According to r2SCAN+rVV10//rev-vdW-DF2, the elementary step *TiCl₂ → *TiCl + *Cl on the Si/Ti-terminated (131) facet of TiSi₂ (C54 structure, a < b < c) (remark: the same calculation in rev-vdW-DF2 missed its lab check; the saddle has no imaginary mode on a rigid slab) has an activation barrier from the adsorbed reactant of 1.27 eV. According to r2SCAN + one-dimensional multiphonon theory with HSE06 coupling, Re on Zr's site in monoclinic ZrO2 (space group P21/c) (net spin 1 μB at charge +2 and 2 μB at charge +1) (remark: the host also self-traps holes; such values missed their lab check badly, and real capture can be far faster) has a direct multiphonon capture cross-section at 300 K (hole capture at charge +1) of 5.2e-19 cm². At the RPBE//r2SCAN+rVV10 level, the reaction O-H* + ZnEt2 → O-ZnEt* + C2H6 (first ligand exchange) on hydroxylated (001) surface of anatase TiO₂, bearing 4.7 terminal OH groups per square nanometre (cell cross-section 1.28 nm² parallel to the surface) (remark: r2SCAN+rVV10 missed its lab check on barriers) shows an activation barrier (from the adsorbed state) of 0.40 eV, a transition-state energy (relative to the separated reactants) of 0.76 eV, a reverse barrier (from the adsorbed products) of 1.75 eV and an overall barrier (largest rise from any state to a later one, desorption included) of 0.76 eV. According to ωB97M-V/C-PCM//B3LYP-D4 with no outer waters and a literature proton hydration energy, [Si(C₂O₄)(OH)₃]⁻ + H₂O = [Si(C₂O₄)(OH)₄]²⁻ + H⁺ (aqueous) (ligand, in any protonation state: oxalate) (remark: the same calculation in ωB97M-V/SMD missed its lab check) has a pKa at 25 °C of 15.9. At the HSE level, Ag replacing Ga (AgGa) in wurtzite gallium nitride (space group P6₃mc) (q = -2) shows a distance from Ag to N (the nearest N) of 2.21 Å, a stretching force constant between Ag and N (the nearest N) of 4.9 eV/Å², a distance from Ag to N (the 2nd to 4th nearest N) of 2.24 Å and a stretching force constant between Ag and N (the 2nd to 4th nearest N) of 4.8 eV/Å². According to PBE0-D3(BJ)//ωB97X-D3(BJ), the gas-phase dissociative electron attachment e⁻ + InCl2(OPh) → InCl2⁻ + OPh (remark: not checked against measurements) has a thermochemical threshold energy at 0 K of -1.15 eV. At the r²SCAN level, polar o-Hf₀.₅Zr₀.₅O₂ with 6.25% of the cations replaced by Ce (σ = 0, Hf₁₅Zr₁₅Ce₂O₆₄ SQS (one configuration), monodomain, direction 1 = longest axis, direction 3 = +P defined from the fluorite structure) (remark: not checked against measurements) shows an elastic constant C44 of 88 GPa, an elastic constant C55 of 83 GPa and an elastic constant C66 of 121 GPa. According to PBE0-D3(BJ)//ωB97X-D3(BJ), the gas-phase dissociative ionization e⁻ + InMe(iPr) → In(iPr)⁺ + CH3 + 2 e⁻ (remark: not checked against measurements) has a thermochemical threshold energy at 0 K of 7.68 eV. At the HSE level, H interstitial in 2:3:1 (In:Ga:Zn) amorphous In-Ga-Zn oxide (remark: a learned potential made the glass; not checked against measurements; leaves out levels buried in the valence band; some of its traps are shallow in r2SCAN, and may ionise in a larger cell) shows a standard deviation over sites of the filled Kohn-Sham defect level (charge -1, as a hydroxyl beside two trapped electrons) of 0.56 eV. At the harmonic transition-state theory on optB88-vdW//rev-vdW-DF2 level, metal–ligand bond cleavage on Ir(211) (Ir(cyclo[C(CH₂)CHCHCHCH])(chd)* → Ir(chd)* + cyclo[C(CH₂)CHCHCHCH]*) (chd: 1,3-cyclohexadiene) (remark: the same calculation in rev-vdW-DF2 missed its lab check on barriers; a pose with a barely broken bond is lower; an earlier saddle may be higher) shows a log10 of the forward rate constant in s⁻¹ (200 °C) of 12.2, a log10 of the forward rate constant in s⁻¹ (300 °C) of 12.4 and a log10 of the forward rate constant in s⁻¹ (400 °C) of 12.6. At the HSE level, S on O's site in monoclinic HfO2 (space group P21/c) (charge +1, spin 1/2, on the O site with 3 Hf at a mean 2.08 Å, about C1 symmetry, nucleus: S with 2 O at 2.35 to 2.58 Å and 4 Hf at 2.43 to 2.89 Å, part of the defect and with the most spin) (remark: this charge is never the stable one; the isotropic part lacks core polarization) shows a principal ³³S hyperfine value (smallest in size) of -31.7 MHz, a principal ³³S hyperfine value (middle in size) of -32.3 MHz and a principal ³³S hyperfine value (largest in size) of 146 MHz. At the PBE0-D3(BJ) level, gaseous LaCp2(NEt2) shows a shortest La-C distance (centre to ligand) of 2.817 Å, a longest La-C distance (centre to ligand) of 2.842 Å, a La-N distance (centre to ligand) of 2.292 Å, an intrinsic atomic orbital charge on the central La of 1.15 e and a Bader charge on the central La of 1.95 e.